Simulation summary

Rh/Rh(100) at 570 K and 0.05 ML/s by GGA-PBE -> terrace barrier 0.912 eV, descent barrier 1.21 eV
Pd on Rh(100) (substrate temperature 412 K, deposition rate 0.02 ML/s) by GGA-PBE -> terrace barrier 0.725 eV
Cu on Pd(100) (substrate temperature 370 K, deposition rate 0.001 ML/s) by GGA-PBE -> terrace barrier 0.674 eV, descent barrier 0.503 eV
Ag/Ag(100) at 260 K and 0.02 ML/s by GGA-PBE -> terrace barrier 0.434 eV, descent barrier 0.500 eV
homoepitaxial Pd(100) film grown at 5 ML/s, 560 K and −2% strain by VASP (PBE) -> terrace barrier 0.698 eV, log10 of the islands per cm² 12.30, seed left bare at 1 ML 20.9 %, atoms swapped into the seed 0.0 %
Au on Pd(100) at −2% strain, at 370 K and 0.3 ML/s by VASP (PBE) -> terrace barrier 0.552 eV, descent barrier 0.488 eV, log10 of the islands per cm² 12.38, seed left bare at 1 ML 1.70 %, atoms swapped into the seed 0.0 %